Calculated properties

PbHgS2 (space group R-3m) by DFT-LDA -> enthalpy of formation -0.4 eV per atom